DFT results

Compound	Space group	Method	Volume per atom [Å3/atom]
La2PdSb2	P63mc	r2SCAN+rVV10	29
Y2Mn3FeSi4	P-4m2	r²SCAN	16
Sc6MnZn5	Immm	r²SCAN	19
HfZrFeCo	F-43m	r²SCAN	16
CaTi4S8	R-3m	r²SCAN	20
Zr3AlO	Cmcm	r²SCAN	17
CaAgScSe3	P21/m	r²SCAN	23
Fe2Pt5Al	Pbam	r²SCAN	14
RbBe2InF8	C2/m	r²SCAN	15
La2PtO2	I4/mmm	r²SCAN	20
AgScZrSe4	Imma	r2SCAN+rVV10	25
Sc2Ag3Sn3	Pmmm	r²SCAN	21
Ce2S3F	Ibam	r²SCAN	24
FeTi6N4	Cmcm	r²SCAN	11
La2SiP4	P21/m	r²SCAN	23
Ba2Pd6AgB	R-3m	r²SCAN	20
Cs2AgCrI6	Fm-3m	r2SCAN+U+rVV10	38
Ta4Pd3S16	C2/m	r2SCAN+rVV10	19
Ti4IrN2	Cmcm	r²SCAN	12
LaNi5P2	Immm	r²SCAN	14
LaY2Ag4Sn4	Immm	r²SCAN	24
RuPtSb6	C2/m	r2SCAN+rVV10	25
YZn8	I4/mmm	r²SCAN	16
Ca2TaPt4Ge3	P-4m2	r²SCAN	19
LiTiF4	Cmmm	r2SCAN+U	11
CsPbSbBr6	P312	r2SCAN+rVV10	42
Ca2YHfP4	P2/m	r²SCAN	22
Ca3ZnAl3Ge2	P-62m	r²SCAN	21
CuNi9O10	P-1	r2SCAN+U	9
Tl2UF8	I4/mmm	r²SCAN	21
P2S5	C2/c	r2SCAN+rVV10	23
RbLiBa2I6	R3	r2SCAN+rVV10	47